Calculated properties

cubic GaAs, Cr_Ga, charge 0, spin 3/2, about C3v symmetry, nucleus: Cr with 4 As at 2.46 to 2.47 Å, part of the defect and with the most spin | HSE06 hybrid DFT (remark: not checked against measurements) | ⁵³Cr quadrupole coupling constant 28.9 MHz | quadrupole asymmetry parameter 0.00
c-In2O3, Ga_In–Va_In center, on the In site with 6 O neighbours at a mean 2.18 Å and the In site with 6 O neighbours at a mean 2.19 Å, net spin 1 μB at charge -2 and 0 μB at charge -3, in a metastable form at charge -2 | HSE06 hybrid DFT (remark: one charge is never the lowest (negative U); the carrier changes its orbital on the way; the host also self-traps holes; from an extrapolated curve; such barriers missed their lab check, and real ones can be far lower) | hole capture barrier Eb (classical, CCD, initial charge state q = -3) 0.17 eV
amorphous InGaZnO_x (In/Ga/Zn molar ratio 4/1/1), O atom (neighbours Zn at 1.96 Å (which has 4 O), In at 2.11 Å (5 O), In at 2.15 Å (4 O), In at 2.40 Å (5 O); 2.64 Å from the defect) at an O vacancy holding two H (charge 0; as two H on metals; the missing O was bonded to 3 In and 1 Zn; nearest metals In at 2.2 Å, Zn at 2.2 Å, In at 2.3 Å, In at 2.5 Å and Ga at 3.2 Å) | r2SCAN ΔSCF (remark: not checked against measurements; a learned potential made the glass) | O 1s core-level shift (CLS) from the mean O binding energy in the pristine film 0.07 eV
HfZrO4 [Pc], Mg on Hf's site next to a vacancy of O, polar orthorhombic phase, Hf and Zr in alternate (001) planes, charge -1, spin 1/2, on the O site with 2 Hf and 1 Zr at a mean 2.11 Å, about C1 symmetry, nucleus: O with 1 Hf at 2.07 Å and 2 Zr at 2.07 to 2.17 Å, 4.21 Å from the atom with the most spin | r2SCAN on HSE06 geometries (remark: in a test radical the isotropic part was over 25% off the all-electron value) | isotropic ¹⁷O HFCC -14.7 MHz | ¹⁷O dipolar hyperfine coupling T (A∥ = a_iso + 2T) -2.12 MHz
trigonal Ta2N [P-31m, No. 162], In_N, the lowest of the inequivalent sites | optB86b-vdW on r2SCAN geometries (remark: not checked against measurements) | defect formation energy of dissolved In, chemical potentials set by bulk In and N2 10.45 eV
wurtzite AlN [P63mc], B on Al's site next to O on N's site, charge 0, spin 1/2, about Cs symmetry, nucleus: Al with 4 N at 1.87 to 1.92 Å, 3.09 Å from the atom with the most spin, mean of 2 alike | r2SCAN on HSE06 geometries | Voronoi spin population of the atom 0.012 electrons
solid Dy(thd)3(bipy), molecular crystal, space group P-1, 2 formula units per primitive cell | r2SCAN+rVV10//rev-vdW-DF2 (remark: the same calculation in rev-vdW-DF2 missed its lab check on differences between like compounds; melting and decomposition are ignored) | decimal logarithm of the saturated vapour pressure in Pa at 25 °C -14.0 | decimal logarithm of the saturated vapour pressure in Pa at 175 °C -1.7 | decimal logarithm of the saturated vapour pressure in Pa at 225 °C 0.7 | decimal logarithm of the saturated vapour pressure in Pa at 275 °C 2.7 | equilibrium sublimation temperature at p = 1 Torr 533 K
hexagonal La2O3 [P-3m1], Hf on La's site next to a vacancy of La, in its lowest form at each charge | HSE06 hybrid DFT (remark: not checked against measurements) | lowest principal value of the force dipole tensor at defect charge q = 0 (positive when it dilates the crystal) 2.5 eV | intermediate eigenvalue of the elastic dipole tensor in charge state 0 (positive for lattice expansion) 6.5 eV | largest principal value of the elastic dipole tensor in charge state 0 (positive for lattice expansion) 8.9 eV
amorphous SiO2 with 4.1 OH per nm², band of the Si-O stretch of O bonded to Ru and Si (the lower in wavenumber of 2 such; one mode per cell) at the reacting site after the step O-H* + O-Ru(EtCp)* → (O)2Ru* + EtCpH (earlier: Ru(EtCp)(dmpd) binds at O-H and loses dmpd as Hdmpd; dmpd = 2,4-dimethylpentadienyl), 1.5 nm² cell | rev-vdW-DF2 (remark: one small patch, and a learned potential made the glass; the product may have lower forms) | d_avg of the bonds involved in the stretching mode 1.624 Å
reaction Ir(cod)(Cp)* → Ir(cod)* + (Cp)* on Ir(211) precovered with 5.5 H per nm², 1.82 nm² cell, cod: 1,5-cyclooctadiene | r2SCAN+rVV10//rev-vdW-DF2 (remark: the same calculation in rev-vdW-DF2 missed its lab check on clean surfaces' barriers; a lower path may have been missed) | energy of the activated complex relative to the reactant in the gas phase -3.39 eV
CH2OH* on C6H6-precovered Mo(110), 1.7 C6H6 nm⁻², 1.75 nm² cell | rev-vdW-DF2 (remark: this method missed its lab check on clean surfaces) | formation energy referenced to gas-phase CH4, H2O and H2 0.55 eV
Zr(OH)2Cl2···H2O precursor complex on the gas-phase protolysis pathway to Zr(OH)3Cl + HCl, singlet | ωB97M-V//ωB97X-D3(BJ) (remark: not checked against measurements) | enthalpy change from the free reactants at 298 K -61.2 kJ/mol